Calculated properties

ordered Ta$_{0.5}$Nb$_{0.5}$AlF$_5$ in C2/m | mBEEF (remark: doubtful: it includes the strain energy of another functional's geometry) | energy of mixing from NbAlF5 and TaAlF5 in the Immm structure: 18.13 meV/atom